First-principles data

Crystal	Symmetry	Theory	Result
AuZn<sub>2</sub>Ga<sub>8</sub>	No. 12	DFT (r2SCAN)	mean Bader basin volume (Au) 22.3 Å³; mean Bader basin volume (Zn) 15.6 Å³; mean Bader basin volume (Ga) 18.8 Å³
TiTaNbW	F-43m	DFT (r2SCAN)	mean Bader basin volume (Ti) 11.0 Å³; mean Bader basin volume (Ta) 18.3 Å³; mean Bader basin volume (Nb) 16.5 Å³; mean Bader basin volume (W) 22.6 Å³
Ba<sub>3</sub>HfTi<sub>2</sub>O<sub>9</sub>	No. 164	DFT (r2SCAN)	mean Bader basin volume (Ba) 20.8 Å³; mean Bader basin volume (Hf) 9.7 Å³; mean Bader basin volume (Ti) 7.0 Å³; mean Bader basin volume (O) 12.6 Å³
Cs4KLiGa2F12	R-3m	DFT (r2SCAN)	mean Bader basin volume (Cs) 33.9 Å³; mean Bader basin volume (K) 17.9 Å³; mean Bader basin volume (Li) 2.9 Å³; mean Bader basin volume (Ga) 6.5 Å³; mean Bader basin volume (F) 15.2 Å³
MgZr<sub>4</sub>Zn<sub>5</sub>	No. 123	DFT (r2SCAN)	mean Bader basin volume (Mg) 6.4 Å³; mean Bader basin volume (Zr) 16.9 Å³; mean Bader basin volume (Zn) 21.6 Å³
Co<sub>5</sub>Ga<sub>3</sub>	No. 65	DFT (r2SCAN)	mean Bader basin volume (Co) 11.6 Å³; mean Bader basin volume (Ga) 11.5 Å³
Ca3PtO6	R-3	DFT (r2SCAN)	mean Bader basin volume (Ca) 12.0 Å³; mean Bader basin volume (Pt) 11.3 Å³; mean Bader basin volume (O) 15.2 Å³
Mg<sub>2</sub>GaAl	No. 12	DFT (r2SCAN)	mean Bader basin volume (Mg) 6.8 Å³; mean Bader basin volume (Ga) 31.8 Å³; mean Bader basin volume (Al) 29.3 Å³
Li<sub>4</sub>Nd<sub>3</sub>Ge<sub>4</sub>	No. 71	DFT (r2SCAN)	mean Bader basin volume (Li) 3.5 Å³; mean Bader basin volume (Nd) 22.3 Å³; mean Bader basin volume (Ge) 35.5 Å³
rhombohedral Cs2URu3O12	R-3m, no. 166	DFT (r2SCAN)	mean Bader basin volume (Cs) 35.8 Å³; mean Bader basin volume (U) 14.2 Å³; mean Bader basin volume (Ru) 9.6 Å³; mean Bader basin volume (O) 13.7 Å³
Y<sub>2</sub>PdGa<sub>2</sub>	No. 127	DFT (r2SCAN)	mean Bader basin volume (Y) 16.5 Å³; mean Bader basin volume (Pd) 26.9 Å³; mean Bader basin volume (Ga) 22.6 Å³
PuRh<sub>2</sub>Au	No. 123	DFT (r2SCAN)	mean Bader basin volume (Pu) 17.0 Å³; mean Bader basin volume (Rh) 16.7 Å³; mean Bader basin volume (Au) 18.8 Å³
ScPtSi	No. 62	DFT (r2SCAN)	mean Bader basin volume (Sc) 10.5 Å³; mean Bader basin volume (Pt) 25.0 Å³; mean Bader basin volume (Si) 14.1 Å³
ScCuZn	No. 38	DFT (r2SCAN)	mean Bader basin volume (Sc) 12.0 Å³; mean Bader basin volume (Cu) 17.3 Å³; mean Bader basin volume (Zn) 17.4 Å³
Mg<sub>4</sub>Cu<sub>5</sub>Zn	No. 123	DFT (r2SCAN)	mean Bader basin volume (Mg) 5.8 Å³; mean Bader basin volume (Cu) 21.9 Å³; mean Bader basin volume (Zn) 13.4 Å³
La<sub>6</sub>Ir<sub>2</sub>O	No. 14	DFT (r2SCAN)	mean Bader basin volume (La) 27.9 Å³; mean Bader basin volume (Ir) 34.4 Å³; mean Bader basin volume (O) 13.4 Å³
PrMgSi2	I41/amd	DFT (r2SCAN)	mean Bader basin volume (Pr) 21.8 Å³; mean Bader basin volume (Mg) 8.2 Å³; mean Bader basin volume (Si) 27.2 Å³
MgTi<sub>2</sub>O<sub>2</sub>(PO<sub>4</sub>)<sub>2</sub>	No. 43	DFT (r2SCAN)	mean Bader basin volume (Mg) 5.2 Å³; mean Bader basin volume (Ti) 7.7 Å³; mean Bader basin volume (P) 2.8 Å³; mean Bader basin volume (O) 15.1 Å³
U3Al2Si3	I4cm	DFT (r2SCAN)	mean Bader basin volume (U) 22.2 Å³; mean Bader basin volume (Al) 13.3 Å³; mean Bader basin volume (Si) 24.1 Å³
AuZnGa	No. 216	DFT (r2SCAN)	mean Bader basin volume (Au) 24.5 Å³; mean Bader basin volume (Zn) 14.4 Å³; mean Bader basin volume (Ga) 16.1 Å³
CrNi<sub>15</sub>Cu<sub>4</sub>	No. 123	DFT (r2SCAN)	mean Bader basin volume (Cr) 9.6 Å³; mean Bader basin volume (Ni) 10.9 Å³; mean Bader basin volume (Cu) 10.5 Å³
Cu6TaVSe8	P-4m2	DFT (r2SCAN)	mean Bader basin volume (Cu) 14.7 Å³; mean Bader basin volume (Ta) 14.3 Å³; mean Bader basin volume (V) 10.2 Å³; mean Bader basin volume (Se) 30.3 Å³
La<sub>2</sub>RhCu<sub>3</sub>Sb<sub>4</sub>	No. 115	DFT (r2SCAN)	mean Bader basin volume (La) 23.3 Å³; mean Bader basin volume (Rh) 21.1 Å³; mean Bader basin volume (Cu) 15.5 Å³; mean Bader basin volume (Sb) 26.2 Å³
La2Ni3Zn	Fmmm	DFT (r2SCAN)	mean Bader basin volume (La) 22.4 Å³; mean Bader basin volume (Ni) 18.9 Å³; mean Bader basin volume (Zn) 18.4 Å³
Ba<sub>5</sub>Ge<sub>2</sub>Si	No. 140	DFT (r2SCAN)	mean Bader basin volume (Ba) 33.7 Å³; mean Bader basin volume (Ge) 39.7 Å³; mean Bader basin volume (Si) 55.7 Å³
Co<sub>3</sub>FeS<sub>8</sub>	No. 148	DFT (r2SCAN)	mean Bader basin volume (Co) 9.7 Å³; mean Bader basin volume (Fe) 9.3 Å³; mean Bader basin volume (S) 16.0 Å³
Ca<sub>2</sub>YMg<sub>6</sub>	No. 191	DFT (r2SCAN)	mean Bader basin volume (Ca) 17.6 Å³; mean Bader basin volume (Y) 23.8 Å³; mean Bader basin volume (Mg) 29.7 Å³
rhombohedral Na2UI6	R-3, no. 148	r2SCAN+rVV10	mean Bader basin volume (Na) 10.0 Å³; mean Bader basin volume (U) 21.8 Å³; mean Bader basin volume (I) 52.1 Å³
NiAuZn3	P21/m	DFT (r2SCAN)	mean Bader basin volume (Ni) 13.1 Å³; mean Bader basin volume (Au) 19.3 Å³; mean Bader basin volume (Zn) 12.1 Å³
Li3Au3In2	R3m	DFT (r2SCAN)	mean Bader basin volume (Li) 3.7 Å³; mean Bader basin volume (Au) 28.7 Å³; mean Bader basin volume (In) 21.0 Å³
Ni<sub>3</sub>Sb<sub>2</sub>S<sub>2</sub>	No. 12	DFT (r2SCAN)	mean Bader basin volume (Ni) 11.7 Å³; mean Bader basin volume (Sb) 22.8 Å³; mean Bader basin volume (S) 20.3 Å³
Ag<sub>4</sub>SbS<sub>4</sub>	No. 63	DFT (r2SCAN)	mean Bader basin volume (Ag) 21.0 Å³; mean Bader basin volume (Sb) 23.0 Å³; mean Bader basin volume (S) 25.0 Å³